Q: What does PBEsol+U give for ZnSiN₂(112̄0) surface (P3m1, no. 156) (10.7 Å thin film) (remark: doubtful: it includes the strain energy of another functional's geometry)?
A: The surface energy is 1.3 J/m².